Q: What does HSE06 on r²SCAN geometries give for an O atom (bonded to 1 In, 1 Ga and 1 Zn; 2.93 Å from the defect) at an O vacancy (charge 0; the missing O was bonded to 3 In and 1 Zn; nearest metals In at 1.3 Å, In at 2.1 Å, Zn at 2.2 Å, In at 2.9 Å and Ga at 3.0 Å) in amorphous InGaZnO4 (remark: such values missed their lab check; a learned potential made the glass)?
A: The ¹⁷O C_Q is 5.07 MHz.